Simulation summary

Calculations on the initial uptake of (cyclopentadienyl)tris(dimethylamido)hafnium after the inhibitor butylamine (100 Pa; a full layer wherever it stays) on bare Ru(0001) surface relative to amorphous HfO2 with 6.7 OH nm⁻² (P_prec = 10 Pa) with transition-state theory on r2SCAN+rVV10 (no better than guessing on published processes) (remark: this method missed its lab check on sticking probabilities; first steps on ideal surfaces, not a film's selectivity; one patch of a glass that a learned potential made; this approach missed its lab check on selectivity; uptake on Ru(0001) may be too high) yield a decadic logarithm of the uptake rate ratio r(Ru(0001))/r(HfO2) at 150 °C of -13.9.